Calculated properties

crystal, space group, case, method, remark, result
BaZrIn6, P4/mmm, [001] axis strained uniaxially by +2%, revPBE, -, "density of states within about 0.2 eV of the Fermi level 0.536 states/eV per atom; energy relative to the unstrained cell 1.638 meV/atom; uniaxial stress, positive in tension 0.934 GPa"
ordered Hf0.25Ti0.75N, Cmmm, shear strain of +2.25% between the [100] and [010] directions, DFT-PBE, -, density of states within about 0.2 eV of the Fermi level 0.416 states/eV per atom
Hf2Zr2C3N, R3m, -, DFT-PBEsol, -, density of states within about 0.2 eV of the Fermi level 0.160 states/eV per atom
Sn, Pm-3m, -, vdW-DF-cx, doubtful, density of states within about 0.2 eV of the Fermi level 0.577 states/eV per atom
SnPtTe4, C2/m, -, optB88-vdW, -, density of states within about 0.2 eV of the Fermi level 0.441 states/eV per atom
BaTi2HfO6, R32, -, DFT-PBE, -, density of states within about 0.2 eV of the Fermi level 0.381 states/eV per atom; spin polarisation near the Fermi level 48.13 %; largest spin moment on one atom 0.567 μB
Ta3Al5, Pmmm, -1.2% biaxial strain in the (010) plane, BLYP, -, density of states within about 0.2 eV of the Fermi level 0.520 states/eV per atom
CdPbSe2, P4mm, under 2 GPa pressure, DFT-PBEsol, -, density of states within about 0.2 eV of the Fermi level 0.189 states/eV per atom; mean Fermi velocity 4.761 10⁵ m/s
Co4InTl, P-6m2, at 2 GPa, DFT-PBE, -, density of states within about 0.2 eV of the Fermi level 1.744 states/eV per atom; spin polarisation near the Fermi level -67.65 %; largest spin moment on one atom 1.446 μB
Heusler TiFe2Sn, Fm-3m, -0.5% biaxial strain in the (001) plane, DFT-PBEsol, doubtful, density of states within about 0.2 eV of the Fermi level 0.137 states/eV per atom
AgBGe, P6_3/mmc, -, DFT-PBE, -, density of states within about 0.2 eV of the Fermi level 0.154 states/eV per atom
RuCoAl2, I4/mmm, +2% uniaxial strain along [100], PW91, doubtful, density of states within about 0.2 eV of the Fermi level 0.540 states/eV per atom
GeC3Si6, Cm, -1% (001) biaxial strain, DFT-PBEsol, -, "density of states within about 0.2 eV of the Fermi level 0.145 states/eV per atom; energy relative to the unstrained cell 2.302 meV/atom; mean in-plane stress, positive in tension -2.413 GPa"
AlMo, P4/mmm, -, WC, -, density of states within about 0.2 eV of the Fermi level 0.695 states/eV per atom; mean Fermi velocity 6.581 10⁵ m/s
PdPt, P-3m1, -, DFT-PBE, -, "density of states within about 0.2 eV of the Fermi level 2.090 states/eV per atom; mean Fermi velocity 2.722 10⁵ m/s; Drude plasma energy (mean over directions) 6.547 eV; Drude plasma energy (in the basal plane) 6.865 eV; Drude plasma energy (along c) 5.862 eV; resistivity times mean free path, ρλ (mean over directions) 4.469 10⁻¹⁶ Ω m²"
IrNi3Si2, P-3m1, -, DFT (LDA), -, density of states within about 0.2 eV of the Fermi level 0.402 states/eV per atom